Simulation summary

With PET-MAD-S 1.6 (machine-learned potential), we obtain for Ti5N4 (R-3m) (remark: without LO-TO splitting) a top zone-centre optical mode of 582 cm-1. Calculations on LaY2Co2B2P3 (I4/mmm) with PET-OMat-S (machine-learned potential) (remark: without LO-TO splitting) yield a top zone-centre optical mode of 632 cm-1. With EAM (force field), we obtain for PtCu5Al4 (P3m1) (remark: without LO-TO splitting) a top zone-centre optical mode of 281 cm-1. Calculations on Hg2ZnTe3 (I4/mmm) with MACE-MPA-0 (machine-learned potential) (remark: without LO-TO splitting) yield a top zone-centre optical mode of 100 cm-1. Calculations on CSe2 (Pa-3) with r2SCAN+rVV10 (remark: without LO-TO splitting) yield a top zone-centre optical mode of 1311 cm-1. With PET-MAD-S 1.6 (machine-learned potential), we obtain for AgBiF4 (Pmn21) (remark: without LO-TO splitting) a top zone-centre optical mode of 395 cm-1. With LDA, we obtain for TiMnIrGe (F-43m) (remark: without LO-TO splitting) a top zone-centre optical mode of 252 cm-1. Calculations on C10H12N2O8S2 (P-1) with PET-OMAD-S+D3(BJ) (machine-learned potential) (remark: without LO-TO splitting) yield a top zone-centre optical mode of 3150 cm-1. With rev-vdW-DF2, we obtain for V2TeSe6 (P-31m) (remark: without LO-TO splitting) a top zone-centre optical mode of 243 cm-1. With PET-OMat-S (machine-learned potential), we obtain for V3HfCN3 (P4/mmm) (remark: without LO-TO splitting) a top zone-centre optical mode of 746 cm-1. Calculations on Na5PO4Te (P4/nmm) with MACE-MPA-0 (machine-learned potential) (remark: without LO-TO splitting) yield a top zone-centre optical mode of 1020 cm-1. Calculations on AgTlSiSe4 (I-4) with PET-OMAD-S (machine-learned potential) (remark: without LO-TO splitting) yield a top zone-centre optical mode of 403 cm-1. With LDA, we obtain for CuAuInSn2 (P3m1) (remark: without LO-TO splitting) a top zone-centre optical mode of 193 cm-1. With MACE-MPA-0 (machine-learned potential), we obtain for La3In2Ga (P-3m1) (remark: without LO-TO splitting) a top zone-centre optical mode of 126 cm-1. Calculations on AgInCdSiSe4 (I-4) with PBEsol (remark: without LO-TO splitting) yield a top zone-centre optical mode of 228 cm-1. Calculations on SrPb2Te3 (P-3m1) with PBEsol (remark: without LO-TO splitting) yield a top zone-centre optical mode of 136 cm-1.